Calculated properties

(100)-oriented Si slab with a 2×1 reconstruction and every dimer atom singly terminated by Cl, one impact of a neutral 50 eV Ar atom, incident along the normal, aimed at a point 0.1 Å from the highest atom, which is Cl, on a line that passes 0.10 Å from Cl 1.9 Å above the top and 0.67 Å from Si at the top, slab at 0 K, at the moment of the greatest force on the projectile | DFT (r2SCAN) (remark: not checked against measurements; one trajectory, not a mean) | potential energy with respect to the substrate at rest and the projectile at infinite separation: 26.52 eV
Al(Me-amd) adsorbed on Ru(0001), Me-amd: N,N'-dimethylacetamidinate | rev-vdW-DF2 | shortest adsorbate-to-substrate Al–Ru bond distance: 2.42 angstrom | shortest adsorbate-to-substrate N–Ru bond distance: 2.16 angstrom | shortest adsorbate-to-substrate C–Ru bond distance: 2.22 angstrom | Al–N bond distance in the adsorbate: 1.94 angstrom | longest carbon-nitrogen bond length in the adsorbate: 1.48 angstrom | Al–C bond distance in the adsorbate: 2.51 angstrom
bare m-HfO₂(-111) surface, surface O atom (bonded to 2 Hf, and to C of the adsorbate; level with the adsorbate-free surface's top heavy atom) beside intact adsorbed hexafluoroacetylacetone (enol), surface coverage 0.76 nm⁻² | r2SCAN ΔSCF on r2SCAN+rVV10 geometries (remark: its lab check passed, but had no case like this; at best metastable, as a reacted form is lower) | binding energy Eb of the oxygen 1s level with respect to the vacuum level of the surface without adsorbates (calibrated to one measured line): 537.13 eV | O 1s CLS relative to the substrate component: 1.64 eV | O 1s BE shift from the substrate line (initial-state part only): 0.80 eV | relaxation contribution to the O 1s chemical shift with respect to the substrate peak: 0.84 eV
Al in Fm-3m, no. 225, substitutional Os solute on the Al site at a coherent (111) twin boundary | r2SCAN (VASP) | relaxation volume far from the fault: -7.4 Å^3
coherently strained Rh on Ag(111), 2 ML coverage | r2SCAN+rVV10 | WF: 4.79 eV | closest film–substrate contact to Ag, first film layer: 2.83 angstrom | atoms-in-molecules (AIM) charge per atom of the first layer: 0.00 e | magnitude of the topmost atomic layer's Hirshfeld magnetic moment per atom (spin only): 1.48 μ_B | d-band center of the top layer relative to the Fermi level: -1.69 eV
gas-phase ion-pair formation e⁻ + BMe2(AsH3) → BMe2⁻ + AsH3⁺ + e⁻ | B2GP-PLYP-D3(BJ)//ωB97X-D3(BJ) (remark: not checked against measurements; the neutral has a lower form) | 0 K thermochemical limit for the reaction: 10.16 eV
zincblende AlP, Sn incorporated on the P sublattice, N_defect = 1e20 cm^-3, charge state -1, free-carrier scattering omitted | HSE06 (partly with r2SCAN force constants) + T-matrix and Boltzmann transport (remark: the same calculation in r2SCAN missed its lab check on dopants that give free carriers; the defect's scattering is probably a little low) | average phonon-defect relaxation rate 1/τ at 1 THz, force-constant change only: 0.045 ns⁻¹ | average phonon-defect relaxation rate 1/τ at 1.5 THz, force-constant change only: 0.26 ns⁻¹ | average phonon-defect relaxation rate 1/τ at 2 THz, force-constant change only: 1.1 ns⁻¹ | average phonon-defect relaxation rate 1/τ at 3 THz, force-constant change only: 17 ns⁻¹ | average phonon-defect relaxation rate 1/τ at 4 THz, force-constant change only: 93 ns⁻¹ | average phonon-defect relaxation rate 1/τ at 6 THz, force-constant change only: 70 ns⁻¹
2 Mo atoms clustered on an α-cristobalite SiO₂(101) surface having 4.9 single surface hydroxyls (one OH per Si) per nm², before reaction with the surface | HSE06+D3(BJ)//r2SCAN+rVV10 (remark: the same calculation in r2SCAN+rVV10 missed its lab check; may include a change of the surface itself; rests on an intact structure that is metastable against reacting with the surface) | energy of the heaped or upright form less the flat-lying form: -0.24 eV
bare Rh(111) surface, ordered monolayer of the thiol C12H26S (R-SH → RS* + ½ H2, R = dodecyl), surface density 4.02 molecules per nm², 1 in each cell | r2SCAN+rVV10 on rev-vdW-DF2 geometries (remark: not checked against measurements) | ΔE_rxn per molecule (vs uncoated surface + gas, negative if favourable): -3.18 eV | bare-surface work function Φ0: 5.24 eV
gas-phase formation of SiBr₃I and HBr from SiBr₄ and HI by protonolysis | transition-state theory with Eckart tunneling on PW6B95-D3(BJ)//ωB97X-D3(BJ) (remark: the same calculation in ωB97M-V missed its lab check on rates) | log10(k∞/cm³ molecule⁻¹ s⁻¹) at 100 °C: -35.8 | log10(k∞/cm³ molecule⁻¹ s⁻¹) at 200 °C: -30.9 | log10(k∞/cm³ molecule⁻¹ s⁻¹) at 300 °C: -27.7 | log10(k∞/cm³ molecule⁻¹ s⁻¹) at 400 °C: -25.4
the gas-phase ion-pair formation e⁻ + ZnCl(NH2) → ZnCl⁺ + NH2⁻ + e⁻ | r2SCAN-D4//ωB97X-D3(BJ) (remark: not checked against measurements) | 0 K thermochemical limit for the reaction: 11.93 eV
β-Si3N4(0001) with 6.0 F and 6.0 NH per nm², surface F atom (bonded to Al of the adsorbate; 1.8 Å above the adsorbate-free surface's top heavy atom) beside reacted AlMe2(OiPr) (split into C4H10AlFO (with F from the slab, on F) and CH3 (on Si)), surface coverage 0.67 nm⁻² | r2SCAN+rVV10 (remark: other products may be lower) | length of the F-Al bond to the adsorbed species: 1.68 angstrom
an isolated pair of neutral Li and B atoms, lowest electronic state found, relative to the separate atoms | scalar-relativistic r2SCAN (remark: not checked against measurements) | pair potential V(r) at r = 1.2 Å: 3.410 eV | pair potential V(r) at r = 1.3 Å: 1.970 eV | pair potential V(r) at r = 1.4 Å: 0.900 eV | pair potential V(r) at r = 1.5 Å: 0.134 eV | pair potential V(r) at r = 1.6 Å: -0.388 eV | pair potential V(r) at r = 1.8 Å: -1.117 eV
a-InGaZnO₄ model prepared by cooling at 270 K/ps, Zn atom (bonded to 4 O; 2.33 Å from the defect) at interstitial H (charge +1; as a hydroxyl; nearest metals Zn at 2.3 Å, In at 2.5 Å, Zn at 2.8 Å, In at 2.9 Å and Zn at 3.1 Å) | HSE06 on r2SCAN geometries (remark: such values missed their lab check; a learned potential made the glass) | ⁶⁷Zn quadrupole coupling constant (C_Q): 19.9 MHz
clean W(110) surface, F atom (in F3Si; bonded to Si, and to W of the surface; one of 2 alike) of reacted SiF4 (split into F3Si (on W) and F (on W)), surface coverage 0.88 nm⁻² | PBEsol ΔSCF on r2SCAN+rVV10 geometries (remark: its lab check passed, but had no case like this; other products may be lower) | F 1s core-level binding energy relative to EF (calibrated against one experimental peak): 685.78 eV
wurtzite AlN with Be on 4.17% of the cation sites and O on 4.17% of the anion sites, stress-free, one quasi-random Al46Be2N46O2 cell, single domain | DFT (r2SCAN) (remark: not checked against measurements) | stiffness coefficient C11: 392 GPa | stiffness coefficient C12: 131 GPa | stiffness coefficient C13: 103 GPa | stiffness coefficient C33: 379 GPa | stiffness coefficient C44: 121 GPa
Zn substituting for one Mo atom at a depth of 1.2 Å in Si-terminated hexagonal MoSi₂(10-11), Zn does not stay on-site when relaxed | rev-vdW-DF2 | vertical position of Zn above the clean surface's outermost atoms: -0.09 angstrom | Zn displacement from the ideal lattice site: 1.26 angstrom | closest zinc–silicon contact distance: 2.50 angstrom | closest zinc–molybdenum contact distance: 3.01 angstrom | Bader charge on Zn: 0.21 e | largest atomic displacement in the host lattice: 0.21 angstrom
Si₃₂P₄O₇₄ model of phosphosilicate glass with one phosphorus atom per eight silicon atoms, one CO molecule, at the migration bottleneck of one glass model, inside a ring with 9 Si, 1 P and 10 O members, centred 2.13 Å from the nearest atom before gas insertion, tightest contact 2.47 Å from guest C to host O | transition-state theory on r2SCAN+rVV10 (remark: not checked against measurements; the glass is a bond-switching model; uncertain by an order of magnitude or more; a real film may be far more permeable) | decimal logarithm of the permeability P (mol m⁻¹ s⁻¹ Pa⁻¹) of that simulation cell in the dilute-gas limit at 25 °C: -28.0 | decimal logarithm of the permeability P (mol m⁻¹ s⁻¹ Pa⁻¹) of that simulation cell in the dilute-gas limit at 200 °C: -23.4 | decimal logarithm of the permeability P (mol m⁻¹ s⁻¹ Pa⁻¹) of that simulation cell in the dilute-gas limit at 400 °C: -21.0 | decimal logarithm of the permeability P (mol m⁻¹ s⁻¹ Pa⁻¹) of that simulation cell in the dilute-gas limit at 900 °C: -18.5
the gas-phase dissociative electron attachment e⁻ + InH3(PH3) → InH3⁻ + PH3 | ωB97M-V//ωB97X-D3(BJ) (remark: not checked against measurements) | 0 K thermochemical limit for the reaction: -0.15 eV
In-Ga-Zn oxide (amorphous, 1:1:2 metal atomic ratio), O atom (neighbours In at 2.12 Å (which has 6 O), Zn at 2.14 Å (5 O), In at 2.16 Å (5 O), Zn at 2.17 Å (5 O)), pristine, quenched model 2, 1 eV broadening, energies calibrated against the measured ZnO peak | r2SCAN with a full core hole (remark: not checked against measurements; a learned potential made the glass) | O K-edge absorption intensity at the top of peak 1 of 3 (as a cross section): 0.82 Mb | O K-edge absorption cross section at the 2nd of 3 peaks: 0.81 Mb | O K-edge XANES peak cross-section (peak 3 of 3): 0.35 Mb
an isolated pair of neutral Mg and Ta atoms, lowest electronic state found, relative to the separate atoms | scalar-relativistic PBE0 (remark: not checked against measurements; lacks spin-orbit coupling, which matters here) | pair potential V(r) at r = 1.5 Å: 15.38 eV | pair potential V(r) at r = 1.6 Å: 11.03 eV | pair potential V(r) at r = 1.8 Å: 5.676 eV | pair potential V(r) at r = 2 Å: 2.616 eV | pair potential V(r) at r = 2.2 Å: 0.862 eV | pair potential V(r) at r = 2.4 Å: -0.014 eV
CH₃O adsorbate on Si-terminated RhSi(011) with the MnP structure (lattice axes b < a < c) | rev-vdW-DF2 | shortest adsorbate-to-substrate O–Si bond distance: 1.66 angstrom | C–H bond distance in the adsorbate: 1.10 angstrom | C–O bond distance in the adsorbate: 1.43 angstrom
a Si dangling bond (backed by three Si) near the interface of HfO2 on Si(001), 0.7 Å into the Si from interface 2, the lower (001) face of Si against HfO2, total charge 0, reaction: Si• + H2O → Si-OH + H | RPBE (remark: one path at one site in one model; the released atom ends up bonded, not free; an end point may not be fully relaxed; the path dips below its end; not checked against measurements) | reaction energy ΔEr (EFS − EIS): -0.28 eV
a-SiCN:H with 39 at.% H (modeled as Si₃₆N₂₂C₂₈H₅₄), reaction Si-CH3 + HF → Si-F + CH4 of one molecule with one Si-CH3 bond, molecule alongside one representative 1.87 Å linkage but not yet reacted, for attack on Si (linked to 2 N, 2 C) with C leaving (linked to 3 H, 1 Si, at 107°/111°/115° to the bond) | r2SCAN+rVV10 (remark: the glass is a bond-switching model) | leaving-group distance d(Si–C_lg) at the attacked Si: 1.87 angstrom | distance of the molecule's fluorine atom from the attacked silicon atom: 3.09 angstrom | r(F_mol···H_transferred): 1.01 angstrom | C(leaving)–H(transferred) distance: 2.51 angstrom